UNa2TeO7 (Ama2), p-type transport
functional: r²SCAN with spin–orbit coupling
remark: The holes are so heavy that they may hop rather than move in bands, which the calculation assumes
max. power factor/τ (T = 300 K): 8.5 ×10¹⁰ W/(m K² s)
max. power factor/τ (T = 600 K): 9.7 ×10¹⁰ W/(m K² s)
max. power factor/τ (T = 900 K): 9.3 ×10¹⁰ W/(m K² s)

HfSrTe3 (C2/m), at 300 K
functional: r²SCAN+rVV10
κ_lat (a axis): 2.2 W m⁻¹ K⁻¹
lattice thermal conductivity κl in the b direction: 1.9 W m⁻¹ K⁻¹
lattice thermal conductivity along [001]: 1.3 W m⁻¹ K⁻¹